DFT results

Within PET-OMAD-S (machine-learned potential), AlTlPAs (R3m, rhombohedral) is found to have a polycrystalline shear modulus in the Voigt-Reuss-Hill approximation of 29.42 GPa, an isotropic Young's modulus in the Voigt–Reuss–Hill (VRH) scheme of 75.97 GPa, a C11 of 107.2 GPa, a C12 of 41.34 GPa, a C13 of 32.77 GPa and a C33 of 117.3 GPa.

SrBaF4 (P4/mmm, tetragonal) (superlattice period 1 + 1) was studied in PET-MAD-S 1.6 (machine-learned potential), where its polycrystalline shear modulus in the Voigt-Reuss-Hill approximation equals 32.25 GPa, its isotropic Young's modulus in the Voigt–Reuss–Hill (VRH) scheme equals 83.16 GPa, its ν_VRH equals 0.289, its aggregate compressional wave velocity VP equals 4.841 km/s, its S-wave velocity of the polycrystalline material equals 2.637 km/s and its Debye temperature derived from elastic moduli equals 334.4 K.

PbSr4S5 (I4/m, tetragonal) was studied in MACE-MPA-0 (machine-learned potential), where its polycrystalline shear modulus in the Voigt-Reuss-Hill approximation equals 30.20 GPa, its isotropic Young's modulus in the Voigt–Reuss–Hill (VRH) scheme equals 75.16 GPa, its C11 equals 99.98 GPa, its C12 equals 26.00 GPa, its C13 equals 20.14 GPa and its C33 equals 108.1 GPa.

Within DFT (PBEsol), half-Heusler CdLiP is found to have a polycrystalline shear modulus in the Voigt-Reuss-Hill approximation of 39.45 GPa, an isotropic Young's modulus in the Voigt–Reuss–Hill (VRH) scheme of 97.16 GPa, a C11 of 107.6 GPa, a C12 of 36.69 GPa and a C44 of 42.35 GPa.

Fe5W (P-62m, hexagonal) was studied in SevenNet-0 (machine-learned potential), where its polycrystalline shear modulus in the Voigt-Reuss-Hill approximation equals 45.04 GPa, its isotropic Young's modulus in the Voigt–Reuss–Hill (VRH) scheme equals 124.4 GPa, its C11 equals 266.0 GPa, its C12 equals 199.1 GPa, its C13 equals 99.98 GPa and its C33 equals 253.8 GPa.

Within MACE-MPA-0 (machine-learned potential), ZnHfO3 (R3c) (remark: doubtful) is found to have a polycrystalline shear modulus in the Voigt-Reuss-Hill approximation of 86.79 GPa, an isotropic Young's modulus in the Voigt–Reuss–Hill (VRH) scheme of 225.4 GPa, a ν_VRH of 0.299, an aggregate compressional wave velocity VP of 6.134 km/s, a S-wave velocity of the polycrystalline material of 3.287 km/s and a Debye temperature derived from elastic moduli of 476.5 K.

Within SevenNet-0 (machine-learned potential), Ir2LaCa (Fm-3m, cubic) (remark: doubtful: the cell is unstable against strain in DFT) is found to have a polycrystalline shear modulus in the Voigt-Reuss-Hill approximation of 17.46 GPa, an isotropic Young's modulus in the Voigt–Reuss–Hill (VRH) scheme of 49.35 GPa, a C11 of 108.0 GPa, a C12 of 88.46 GPa, a C44 of 25.78 GPa and a ν_VRH of 0.413.

CdAs2O6 (cadmium metaarsenate) (P-31m, trigonal) was studied in DFT (PBEsol), where its polycrystalline shear modulus in the Voigt-Reuss-Hill approximation equals 62.38 GPa, its isotropic Young's modulus in the Voigt–Reuss–Hill (VRH) scheme equals 163.3 GPa, its C11 equals 319.8 GPa, its C12 equals 142.4 GPa and its C13 equals 74.18 GPa.